Computed values

According to DFT-PBE, a neutral Rh monovacancy (VRh) in spinel MgRh2O4 (28-atom cell, from the pure elements) has a formation enthalpy of 1.00 eV.
At the DFT-PBE level, the (010) face of LiCa4GaAs4 (space group Cm) (6.4 Å film) shows a specific surface energy of 0.79 J/m^2.